Simulation summary

Within rev-vdW-DF2+U, tetragonal Cs2CrClBr5 (space group I4mm, no. 107) is found to have a density of states within about 0.2 eV of the Fermi level of 1.219 states/eV per atom, a spin polarisation near the Fermi level of 17.45 % and a largest spin moment on one atom of 3.127 μB.

rhombohedral Ga4AlN2As3 (space group R3m, no. 160) (under uniaxial strain of +1% in the [1-100] direction) was studied in r2SCAN, where its volume equals 17.8 Å³ per atom.

Within r2SCAN, rhombohedral HfTa2WC3 (hafnium tantalum tungsten carbide) (space group R3m, no. 160) is found to have a density of 14.54 g/cm³, a mean distance to the nearest neighbour of 2.194 Å, a lattice constant a of 3.130 Å, a lattice constant c of 30.71 Å and a mean distance from the W site to its 3 nearest neighbours of 2.139 Å.

hexagonal Hf4SnC3 (hafnium tin carbide) (space group P6_3/mmc, no. 194) was studied in WC, where its density of states within about 0.4 eV of the Fermi level equals 0.236 states/eV per atom.